- Hf3Fe2Cu (P4/mmm, tetragonal), substitutional Ni on the Fe site, substitution level 1/8: v2-sregTM density of states within about 0.4 eV of the Fermi energy 0.673 states/eV per atom
- YTaAl (P4/nmm, tetragonal), neutral missing Y atom, 24 atoms per supercell: GGA-PBEsol density of states within about 0.4 eV of the Fermi energy 0.941 states/eV per atom
- Co4InO8 (F-43m, cubic), substitutional Ir on the Co site, substitution level 1/8: r²SCAN+rVV10 density of states within about 0.4 eV of the Fermi energy 0.648 states/eV per atom, spin polarisation of the electronic states near the Fermi level -35.04 %, total spin magnetic moment of the cell 1.996 Bohr magnetons, maximum spin magnetic moment on a single atom 0.482 Bohr magnetons
- Zr2PtSi2 (C2/m, monoclinic): HSE density of states within about 0.4 eV of the Fermi energy 0.413 states/eV per atom
- Cd3SnTe4 (Pm-3m, cubic): r²SCAN density of states within about 0.4 eV of the Fermi energy 0.180 states/eV per atom, G_Hill 25.65 GPa, Hill-averaged Young's modulus 66.10 GPa, E_mix (ref. SnTe and CdTe, both Fm-3m) -12.04 meV per atom, ν_VRH 0.288, longitudinal wave velocity of the polycrystalline aggregate 3.529 km s⁻¹
- A15 V3Sb, substitutional Sn on the Sb site, substitution level 1/8: MS0 density of states within about 0.4 eV of the Fermi energy 0.727 states/eV per atom
- Pd3Pt2NiGe3 (Pm, monoclinic), substitutional Ir on the Pt site (4-fold site), substitution level 1/8: TM density of states within about 0.4 eV of the Fermi energy 0.308 states/eV per atom
- NaAuGe (Imm2), neutral Ge vacancy, 24-atom cell: HSE density of states within about 0.4 eV of the Fermi energy 0.253 states/eV per atom
- Mn6ZnGeN2 (P4/mmm), Mg substituting for Zn, 1 in 4: GGA-PBEsol density of states within about 0.4 eV of the Fermi energy 0.798 states/eV per atom, spin polarisation of the electronic states near the Fermi level -15.16 %, total spin magnetic moment of the cell 25.4 Bohr magnetons, maximum spin magnetic moment on a single atom 1.798 Bohr magnetons
- Ag2Ga3Sn3 (C222, orthorhombic): HSEsol (remark: doubtful: it relaxed to a cell whose proportions differ from the given one's by over 8%) density of states within about 0.4 eV of the Fermi energy 0.332 states/eV per atom
- In3PSb2 (P-3m1, trigonal), substitutional Ge on the P site, substitution level 1/4: r²SCAN density of states within about 0.4 eV of the Fermi energy 0.483 states/eV per atom
- ZrMoSeTe3 (P3m1, trigonal): rVV10 density of states within about 0.4 eV of the Fermi energy 0.413 states/eV per atom
- AgAl4 (C2/m), Ge substituting for Al, 1 in 24: r²SCAN density of states within about 0.4 eV of the Fermi energy 0.344 states/eV per atom
- La4InCl5 (C2/m, monoclinic), neutral missing La atom (next to 4 Cl and 2 In), 30 atoms per supercell: r²SCAN density of states within about 0.4 eV of the Fermi energy 0.435 states/eV per atom
- BaPd3Ga4 (P4/mmm, tetragonal), substitutional Al on the Ga site, substitution level 1/16: r²SCAN+SOC density of states within about 0.4 eV of the Fermi energy 0.418 states/eV per atom
- Ta2Se (P4/nmm, tetragonal), substitutional Y on the Ta site (14-fold site), substitution level 1/16: rVV10 density of states within about 0.4 eV of the Fermi energy 0.595 states/eV per atom
- BaRh3Ge2 (P6/mmm, hexagonal), substitutional Sr on the Ba site, substitution level 1/6: GGA-PBEsol density of states within about 0.4 eV of the Fermi energy 0.364 states/eV per atom
- TaW3Se6Te2 (P3m1, trigonal), substitutional As on the Se site (site 6 of 6), substitution level 1/18: r²SCAN+D3(BJ) density of states within about 0.4 eV of the Fermi energy 0.322 states/eV per atom
- NbWMoSe6 (Cm, monoclinic), substitutional As on the Se site (site 3 of 6), substitution level 1/18: r²SCAN+D3(BJ) density of states within about 0.4 eV of the Fermi energy 0.382 states/eV per atom
- Sc5Ir3 (P-1, triclinic): r²SCAN+SOC density of states within about 0.4 eV of the Fermi energy 0.650 states/eV per atom
- Ba3ZrTa2O9 (P4/mmm, tetragonal), substitutional Cl on the O site (site 2 of 4), substitution level 1/18: MS-PBEl density of states within about 0.4 eV of the Fermi energy 0.209 states/eV per atom
- La6Ge3I5 (P-1, triclinic), substitutional Te on the I site (site 2 of 3), substitution level 1/10: GGA-PBEsol density of states within about 0.4 eV of the Fermi energy 0.281 states/eV per atom
- Ta2Mo3CrC6 (P3m1, trigonal), substitutional Si on the C site (site 1 of 6), substitution level 1/24: HSE density of states within about 0.4 eV of the Fermi energy 0.338 states/eV per atom
- Fe5Co2Ni (I4/mmm, tetragonal), neutral Ni on the Fe site (next to 8 Fe), 32 atoms per supercell: GGA-PBEsol density of states within about 0.4 eV of the Fermi energy 0.966 states/eV per atom, spin polarisation of the electronic states near the Fermi level -59.40 %, total spin magnetic moment of the cell 67.57 Bohr magnetons, maximum spin magnetic moment on a single atom 2.712 Bohr magnetons